Simulation summary

2H-WS2, Ta_W-H_i, 2H polytype, at the measured lattice, charge 0, C2v symmetry, local vibrational mode: the highest of 4
functional: GGA-PBEsol
vibrational frequency in the harmonic approximation: 1617 cm^-1